Simulation summary

r²SCAN gives CaZnSnO₄ (Imma, no. 74) a linear pressure coefficient of Eg of 23.7 meV/GPa, a computed slope of Eg versus the natural logarithm of volume of -3.19 eV, a computed volume deformation potential of the minimum direct band gap of -3.09 eV and a bulk modulus B of 135 GPa.

r2SCAN+rVV10 gives BaAg2GeSe3S (P1) a linear pressure coefficient of Eg of -56.3 meV/GPa, a computed slope of Eg versus the natural logarithm of volume of 2.16 eV, a computed volume deformation potential of the minimum direct band gap of 2.16 eV and a bulk modulus B of 38.4 GPa.

r²SCAN gives Ag₂AuGaF₆ (C2/m, no. 12) a linear pressure coefficient of Eg of -41.0 meV/GPa, a computed slope of Eg versus the natural logarithm of volume of 2.08 eV, a computed volume deformation potential of the minimum direct band gap of 1.37 eV and a bulk modulus B of 50.8 GPa.

r²SCAN gives GaTa₂V₂Se₈ (Imm2, no. 44) a linear pressure coefficient of Eg of -18.5 meV/GPa, a computed slope of Eg versus the natural logarithm of volume of 1.11 eV, a computed volume deformation potential of the minimum direct band gap of 0.41 eV, a d ln M/d ln V of 0.96 and a bulk modulus B of 59.9 GPa.

r²SCAN predicts that Sn₂(PO₄)₂(SO₄) (Cc, no. 9) has a linear pressure coefficient of Eg of 160 meV/GPa, a computed slope of Eg versus the natural logarithm of volume of -8.11 eV, a computed volume deformation potential of the minimum direct band gap of -8.11 eV and a bulk modulus B of 50.7 GPa.

r²SCAN gives Cs₂S₅O₁₆ (P2₁, no. 4) a linear pressure coefficient of Eg of 90.0 meV/GPa, a computed slope of Eg versus the natural logarithm of volume of -1.21 eV, a computed volume deformation potential of the minimum direct band gap of -1.21 eV and a bulk modulus B of 13.5 GPa.

r2SCAN+rVV10 predicts that GaSiS₃ (P3̄1m, no. 162) has a linear pressure coefficient of Eg of -90.0 meV/GPa, a computed slope of Eg versus the natural logarithm of volume of 2.57 eV, a computed volume deformation potential of the minimum direct band gap of 0.11 eV and a bulk modulus B of 28.6 GPa.

r2SCAN+rVV10 gives C₁₂H₃₆AgBiI₁₂N₄ (P1̄, no. 2) a linear pressure coefficient of Eg of -153 meV/GPa, a computed slope of Eg versus the natural logarithm of volume of 2.09 eV, a computed volume deformation potential of the minimum direct band gap of 2.09 eV and a bulk modulus B of 13.6 GPa.

r2SCAN+rVV10 gives I-Cu2MoS4 (I-42m) a linear pressure coefficient of Eg of -78.5 meV/GPa, a computed slope of Eg versus the natural logarithm of volume of 1.98 eV, a computed volume deformation potential of the minimum direct band gap of 1.42 eV and a bulk modulus B of 25.3 GPa.

r²SCAN predicts that Ag₂Mg₂TeO₆ (C2/m, no. 12) has a linear pressure coefficient of Eg of 32.4 meV/GPa, a computed slope of Eg versus the natural logarithm of volume of -2.55 eV, a computed volume deformation potential of the minimum direct band gap of -1.24 eV and a bulk modulus B of 78.7 GPa.

r2SCAN+rVV10 predicts that C₅H₁₃ClN₂O₂ (P2₁, no. 4) has a linear pressure coefficient of Eg of -23.8 meV/GPa, a computed slope of Eg versus the natural logarithm of volume of 0.56 eV, a computed volume deformation potential of the minimum direct band gap of 0.54 eV and a bulk modulus B of 23.4 GPa.

r²SCAN gives K₂LiGaAs₂ (Cmce, no. 64) a linear pressure coefficient of Eg of 144 meV/GPa, a computed slope of Eg versus the natural logarithm of volume of -3.97 eV, a computed volume deformation potential of the minimum direct band gap of -4.26 eV and a bulk modulus B of 27.6 GPa.

r2SCAN+U predicts that Ba₃CaFe₂O₉ (P6₃/mmc, no. 194) has a linear pressure coefficient of Eg of 30.1 meV/GPa, a computed slope of Eg versus the natural logarithm of volume of -3.35 eV, a computed volume deformation potential of the minimum direct band gap of -2.71 eV, a d ln M/d ln V of 0.48 and a bulk modulus B of 111 GPa.

r²SCAN gives CuScOTe (P4/nmm, no. 129) a linear pressure coefficient of Eg of 30.4 meV/GPa, a computed slope of Eg versus the natural logarithm of volume of -2.69 eV, a computed volume deformation potential of the minimum direct band gap of -4.52 eV and a bulk modulus B of 88.6 GPa.

r2SCAN+rVV10 gives BiSb₇Te₁₂ (C2/m, no. 12) a linear pressure coefficient of Eg of -135 meV/GPa, a computed slope of Eg versus the natural logarithm of volume of 3.90 eV and a bulk modulus B of 29.0 GPa.

r²SCAN gives LaIr3Si7 (R-3c) a linear pressure coefficient of Eg of -8.4 meV/GPa, a computed slope of Eg versus the natural logarithm of volume of 1.51 eV, a computed volume deformation potential of the minimum direct band gap of 0.85 eV and a bulk modulus B of 180 GPa.